Calculated properties

Compound & Symmetry & Theory & Result \\
\hline
Rb2MgBe2S4 & C222 & PBE & magnetic moment per atom 0.00 μB per atom \\
NiMnF4 & C2/m & r2SCAN+U & crystal density 4.69 g/cm³ \\